Simulation summary

When YPtZnAl2 in I4mm is calculated with r²SCAN, the ρ × λ parallel to the c axis is 15.08 10⁻¹⁶ Ω m².

When CaTiO3 (Pnma) is measured, the band gap is 3.62 eV. When CaTiO3 in No. 74 is calculated with r2SCAN50+SOC, the computed band gap is 7.18 eV.

When InScO3 in R32 is calculated with GGA-PBEsol, the Debye temperature from elastic constants is 509.3 K.

We ran DFT-LDA on W4Ti2C3Si3 in P3m1 and found that its formation energy is -0.24 eV per atom.

We ran GGA-PBEsol on ZrRuCoP2 in No. 119 and found that its elastic stiffness coefficient c33 is 370.3 GPa, its elastic stiffness coefficient c44 is 76.92 GPa, its orientationally averaged unscreened plasma frequency is 4.658 eV, its free-carrier plasma energy in the ab plane is 4.008 eV, its unscreened plasma frequency along c is 5.742 eV and its product of resistivity and electron mean free path, averaged over directions is 12.29 10⁻¹⁶ Ω m².

When ordered Mg2Sn0.5Ge0.5O4 in No. 156 is calculated with GGA-PBEsol, the conduction-band effective mass is 0.35 m_e.

We ran SOGGA on Pt2AgAu in No. 10 and found that its atomic volume is 15.5 Å³ per atom.

When Ta5Fe in No. 123 (under biaxial strain of -2.4% in the (100) plane) is calculated with PET-OMat-S (machine-learned potential), the energy relative to the unstrained structure is 13.08 meV atom⁻¹ and the average of the two in-plane principal stresses (tension taken as positive) is -5.350 GPa.